pseudomorphic Pb film on Mg(0001)
functional: r2SCAN+rVV10
remark: this method missed its lab check on wetting
energy per atom to add ML 1, referenced to strain-free bulk metal (negative if wetting): -0.03 eV
layer-resolved formation energy per atom, ML 2, relative to unstrained bulk metal: 0.28 eV
layer-resolved formation energy per atom, ML 3, relative to unstrained bulk metal: 0.13 eV
γ(1 ML/substrate) − γ(bare substrate), with μ_metal = E_bulk: -0.06 J/m^2
monolayer binding energy per adatom, relative to atoms in vacuum, for the first ML (> 0 if bound): 3.13 eV
energy per film atom to move the first monolayer from on top of the substrate to just below its top layer: 0.17 eV